## gas-phase ion-pair formation e⁻ + Al(CH2tBu)Cl2 → AlCl2⁻ + CH2tBu⁺ (rearranged) + e⁻
CCSD(T)//ωB97X-D3(BJ) results
remark: not checked against measurements
thermochemical threshold E$_{th}$(0 K): 7.71 eV